- Ga₂PdSr₈ in C2/m, monoclinic: r2SCAN meta-GGA Ga quadrupolar coupling constant C_Q (absolute value) 20.0 MHz, frequency of the uppermost Ga NQR line 10.9 MHz
- As₆CoIr in C2/m, monoclinic: r2SCAN meta-GGA Ir quadrupolar coupling constant C_Q (absolute value) 72.0 MHz, frequency of the uppermost Ir NQR line 38.3 MHz
- AuNa₂Zn₃ in R3̄m, rhombohedral: r2SCAN meta-GGA Au quadrupolar coupling constant C_Q (absolute value) 161 MHz, frequency of the uppermost Au NQR line 80.5 MHz
- CaGaIrZn in Cmc2₁, orthorhombic: r2SCAN meta-GGA Ir quadrupolar coupling constant C_Q (absolute value) 97.4 MHz, frequency of the uppermost Ir NQR line 48.7 MHz